With r2SCAN+rVV10, we obtain for Hf2SSe3 (P3m1) a direction-averaged hole mass mh (harmonic mean) of 0.271 mₑ.
Calculations on CsKPtF6 (F-43m) with DFT-LDA (remark: doubtful) yield a direction-averaged hole mass mh (harmonic mean) of 6.589 mₑ.